LAK run on PtPb2 [P31m, trigonal] finished: density of states within about 0.4 eV of the Fermi level = 0.510 states/eV per atom
LDA run on ordered TiGa0.5Al0.5 [Pmm2, orthorhombic], -1.5% uniaxial strain along [100] finished: density of states within about 0.4 eV of the Fermi level = 0.786 states/eV per atom, energy relative to the unstrained cell = 2.302 meV/atom, uniaxial stress, positive in tension = -2.975 GPa